Q: What does r2SCAN+rVV10//rev-vdW-DF2 give for AlH2(N(CH3)3) on the Al-terminated Ni2Al3(10-11) surface (remark: the same calculation in rev-vdW-DF2 missed its lab check)?
A: The formation energy (against Al(s), CH4(g), NH3(g) and H2(g)) is 1.17 eV.